{"formula": "GeHf3Si2V3", "sg": "P-62m", "xc": "PET-OMat-S (machine-learned potential)", "atomic volume [Å³ per atom]": 16.3}
{"formula": "Co8Nb3Pt", "sg": "P3m1", "xc": "PET-OMat-S (machine-learned potential)", "elastic stiffness c44 [GPa]": 78.17, "Poisson's ratio from the Hill-averaged bulk and shear moduli": 0.292, "aggregate compressional wave velocity VP [km s⁻¹]": 5.409, "polycrystalline transverse sound velocity [km s⁻¹]": 2.933, "Debye temperature derived from elastic moduli [K]": 418.5}
{"formula": "lanthanum yttrium oxide (LaYO3)", "sg": "P-6m2", "case": "under biaxial strain of +1.6% in the (0001) plane", "xc": "DFT (PBEsol)", "reciprocal of the direction-averaged inverse hole effective mass [mₑ]": 1.609, "strain energy [meV per atom]": 6.481, "average in-plane stress (tensile positive) [GPa]": 3.247}
{"formula": "Ca2Hg3Cu2", "sg": "C2/m", "xc": "DFT (PBEsol)", "atomic volume [Å³ per atom]": 20.8}
{"formula": "Ba6O8Sn", "sg": "Fm-3m", "case": "constrained to the Sr6SnO8 lattice", "xc": "r2SCAN meta-GGA", "B0 [GPa]": 164}
{"formula": "PtSe8Sn2Zr", "sg": "P2/m", "xc": "PET-OMat-S+D3(BJ) (machine-learned potential)", "atomic volume [Å³ per atom]": 24.4}
{"formula": "silicon (Si)", "sg": "Ia-3", "case": "uniaxial ε_[001] = +3.6%, ε⊥ = 0", "xc": "GFN1-xTB (tight binding)", "strain energy [meV per atom]": 10.46, "σ (uniaxial, tension positive) [GPa]": 4.370}
{"formula": "Ga4PAsSb2", "sg": "I-42m", "xc": "HSE06 hybrid DFT", "theoretical Eg^dir [eV]": 1.032}